First-principles data

[LDA] Ir2Cu3Al5 (C2/m), Pd substituting for Cu (10-fold site), 1 in 12: density of states within about 0.4 eV of the Fermi level = 0.304 states/eV per atom
[HSE06] Cs6AlSb3 (P21/m), (010) surface, 6.4 Å film: calculated band gap = 0.60 eV
[PBEsol+D3(BJ)] CuGa2AsSe2(110) surface (#36), t_film = 11.9 Å (remark: doubtful: it includes the strain energy of another functional's geometry): surface energy = 0.72 J/m²
[vdW-DF2] Nb3S4 (P63/m), Ir substituting for Nb, 1 in 12: density of states within about 0.4 eV of the Fermi level = 0.428 states/eV per atom
[MVS] TiHg(101) surface (#123), t_film = 14.4 Å: density of states within about 0.2 eV of the Fermi level = 0.708 states/eV per atom, spin polarisation near the Fermi level = 14.45 %, largest spin moment on one atom = 1.077 μB
[HSE06] Ca2Rh6B(111) surface (#225), t_film = 18.7 Å: calculated band gap = 0.00 eV
[vdW-DF-C09] ScGaAlN3 (#156), Ti_{Sc}, 1/4 substitution: calculated widest gap near the Fermi level = 0.945 eV, calculated gap between filled and empty levels = 0.000 eV
[HSE06] Ru4RhPt3 (P4mm), (110) surface, 7.6 Å film: density of states within about 0.2 eV of the Fermi level = 0.900 states/eV per atom